Calculated properties

glassy 52ZrO2-48PbO (mol%); r2SCAN with HSE06's shift (remark: a learned potential made the glass); calculated Tauc gap 3.303 eV; index of refraction (n) for 633 nm light 2.286
glassy Hf0.36Al0.35Zr0.29O0.951N0.583; r2SCAN+rVV10 (remark: a learned potential made the glass); mean Born effective charge of aluminum 2.92 e; mean Born effective charge of hafnium 4.76 e; mean Born effective charge of nitrogen -3.04 e; mean Born effective charge of oxygen -2.50 e; mean Born effective charge of zirconium 4.85 e
glassy 66.7SiO2-16.7B2O3-16.7Li2O (mol%); r2SCAN+rVV10 (remark: a learned potential made the glass); high-frequency relative permittivity (ε_∞) 2.27; ε_s 5.29
glassy H0.2N33.2Si66.6 (2.9 g/cc); r2SCAN+rVV10 (remark: a learned potential made the glass); p 6.3 GPa